Simulation summary

compound	space group	system	theory	remark	result
tetragonal Nb$_{4}$W$_{2}$Mo$_{3}$	No. 139	slab: large	r²SCAN	−2.46 eV on another face	adsorption energy of O by r2SCAN -2.17 eV
orthorhombic Fe$_{3}$Ni$_{3}$Pt$_{2}$	No. 47	(112)-oriented surface	r²SCAN	-	adsorption energy of O by r2SCAN -0.746 eV
Mo2RuP	C2/m	(110) surface	r²SCAN	-	adsorption energy of O by r2SCAN -1.02 eV; adsorption energy of N by r2SCAN -0.88 eV; adsorption energy of N less that of O by r2SCAN 0.14 eV
Mn3Co4Ge	I4/mmm	(114) surface	r²SCAN	-	adsorption energy of O by r2SCAN -1.129 eV